First-principles data

At the HSE06 level, a neutral Mo-on-Nb antisite in NbMo4Pt2Cu (P-4m2) (32-atom cell, from the pure elements) (remark: doubtful: it includes the strain energy of another functional's geometry) shows an E_form of 1.0 eV. According to BEEF-vdW, a film, in (10-10) orientation, of SnCo3Nb2 (around 9 Å in thickness, indices relative to the ordered structure's axes, outermost Co exchanged for Pt) has a N(E) within ~0.2 eV of E_F of 1.305 states/eV per atom. At the LDA level, AlB2P2Sb (#156) shows a theoretical VBM–CBM gap of 0.3 eV. According to PBEsol, tantalum incorporated on the niobium sublattice in GaNbF6 (#149) (on 1 of 6 sublattice sites) has a lattice parameter along the a axis of 5.622 angstrom, a c of 5.451 angstrom, an average distance from the impurity site to the 6 nearest atoms of 1.911 angstrom and a volume change per atom of 0.173 %. According to WC, BiCuBaTe3 (#11) has a theoretical VBM–CBM gap of 0.4 eV. According to r2SCAN, a neutral Ba vacancy (site 2 of 2) in BaBiO3 (R3) (30-atom cell, from the pure elements) (remark: doubtful: it includes the strain energy of another functional's geometry) has an E_form of 7.2 eV. According to r²SCAN+D3(BJ)-ATM, a neutral rhodium vacancy defect (site 2 of 3) in Rh5V3 (#38) (32-site supercell, μ_Rh at the Rh-rich limit) (remark: doubtful: the cells may be in different spin or electronic states, so their differences needn't come from the stated change) has an E_form of 2.3 eV. According to vdW-DF3-opt2, the (110) facet of Au4PtY5 (#123) (10.0-Å-thick slab) has a N(E) within ~0.2 eV of E_F of 0.813 states/eV per atom. According to HSE06, copper incorporated on the palladium sublattice in delta-Al3Pd2 (#164) (on 1 of 18 sublattice sites) (remark: doubtful: it includes the strain energy of another functional's geometry) has an energy of substitution of 1.6 eV. According to TASK, antimony incorporated on the tin sublattice (next to 5 Se and 1 Te) in ordered SnSe1.5Te0.5 (#6) (on 1 of 8 sublattice sites) has a theoretical gap between the highest occupied and lowest unoccupied levels of 0.000 eV. According to HSE06, a neutral mercury vacancy defect (next to 2 S and 2 Se) in Zn5Hg2S6Se (#1) (28 atoms/cell) has a theoretical largest gap near E_F of 2.028 eV and a theoretical gap between the highest occupied and lowest unoccupied levels of 2.028 eV. According to HSE06, SnGeSe3 (#14) has a theoretical VBM–CBM gap of 1.5 eV. According to SevenNet-l3i5 (machine-learned potential), cobalt incorporated on the iron sublattice in NiFe2W (#123) (on 1 of 16 sublattice sites) has an energy of substitution of -0.1 eV. At the PET-OMAD-S (machine-learned potential) level, a neutral arsenic-on-gallium antisite (site 1 of 2) in AlGa2In3As6 (#6) (pure-element reservoirs, 24-atom supercell) shows an E_form of 1.6 eV. At the r2SCAN level, the (10-10) facet of ZnYMg (#189) (19.3-Å-thick slab) shows a mean NN distance of 2.884 angstrom, a height difference between the highest and lowest nuclei in the film of 18.05 angstrom and a shortest nearest-neighbor distance of 2.761 angstrom. At the r²SCAN+rVV10 level, Pd2Ge (#139) shows a volume per atom of 16 Å3/atom.